First-principles data

ordered Ge0.125Si0.875 (space group P-43m, #215)
functional: PBE
bulk elastic modulus: 85 GPa

Cr4MnFeB4 (space group P4/m, #83), -0.75% strain applied along the [001] axis
functional: PBEsol
total magnetic moment per atom: 0.30 Bohr magnetons per atom

Ge2SiC (space group P-6m2, #187), P = 1 GPa
functional: LDA
remark: without LO-TO splitting
highest optical phonon frequency at Γ: 508 cm^-1

TiSi2O6 (space group C222)
functional: PBEsol
theoretical minimum direct energy gap: 4.261 eV